formula; symmetry; theory; remark; ΔE_mix vs. P6322 Sr3Pt and P6322 Sr3Ni [meV/atom]
PtNiSr6; P312; DFT (LDA); doubtful: it includes the strain energy of another functional's geometry; 0.825